optB88-vdW predicts that Re1 S4 V1 (#164) has a density of states within about 0.4 eV of the Fermi energy of 0.687 states/eV per atom, an electron spin polarization in an energy window around E<sub>F</sub> of -6.58 % and a maximum local spin moment of 0.613 Bohr magnetons.